Computed values

formula  case  functional  remark  intensity-weighted harmonic frequency ΣI_iω_i/ΣI_i [cm⁻¹]
H-covered Si(001)-2×1  band of the Ge-H stretch of GeH bonded to Ge and two Si (2 modes per cell) at the reacting site before the step BH3(g) + H* → BH2* + H2(g) (at a surface Ge atom next to Ge), 2.4 nm² cell  PBEsol  -  2013
α-cristobalite SiO2(101) with 4.9 single silanols per nm²  band of the O-H stretch of OH bonded to Si (2 modes per cell) at the reacting site before the step O-H* + SiH3(NiPr2) → O-SiH3* + HNiPr2, 1.6 nm² cell  PBEsol  such values missed their lab check in r2SCAN+rVV10  3588